{"formula": "amorphous InGaZnO4 with a low mass density of 5.24 g cm⁻³", "case": "O atom (bonded to 1 In, 2 Ga and 1 Zn at 1.90 to 2.37 Å), defect-free quenched configuration #1", "xc": "r2SCAN with semicore states", "remark": "such values missed their lab check; a learned potential made the glass", "quadrupole coupling C_Q of ¹⁷O [MHz]": 3.74}